First-principles data

| compound | symmetry | case | method | remark | result |
|---|---|---|---|---|---|
| HfSi$_2$C$_3$ | P3m1 | - | DFT (LDA) | doubtful: it includes the strain energy of another functional's geometry | energy of formation 0.4 eV per atom |
| TiSi$_2$GeO$_8$ | P-1 | 12 GPa | r2SCANh | - | calculated band gap 3.2 eV |